Computed values

RPBE ΔSCF on r2SCAN+rVV10 geometries predicts that a Mg atom (bonded to 5 C, and to 2 Ni and Al of the surface) of adsorbed MgCp2 (with a ligand detached from its metal) on NiAl(110) (clean surface) (coverage 1.08 per nm²) (remark: its lab check passed, but had no case like this; partly dissociated, with a bond stretched by over 18%; its calibration, in a metal, may not carry over) has a core-level Mg 2p3/2 binding energy (from the Fermi level, calibrated to one measured line) of 50.37 eV.